First-principles data

Calculations on Mg on In's site next to a vacancy of In in bixbyite In2O3 (Ia-3) (charge -1, spin 1/2, on the In site with 6 O at a mean 2.18 Å and the In site with 6 O at a mean 2.19 Å, about C1 symmetry, nucleus: In with 6 O at 2.14 to 2.42 Å, 3.28 Å from the atom with the most spin) with HSE (remark: the isotropic part lacks core polarization) yield an isotropic ¹¹⁵In hyperfine coupling a of -30.6 MHz and an axial ¹¹⁵In hyperfine coupling b (A∥ = a + 2b) of 0.64 MHz. Calculations on Se on O's site in InGaZnO4 (P2/m) (Ga and Zn ordered in rows, charge +3, spin 1/2, on the O site with 1 Ga and 3 In at a mean 2.15 Å, about C1 symmetry, nucleus: In with 5 O at 2.08 to 2.25 Å and 1 Se at 2.89 Å, 2.89 Å from the atom with the most spin) with HSE (remark: this charge is never the stable one; the isotropic part lacks core polarization) yield an isotropic ¹¹⁵In hyperfine coupling a of 25.2 MHz and an axial ¹¹⁵In hyperfine coupling b (A∥ = a + 2b) of 2.78 MHz.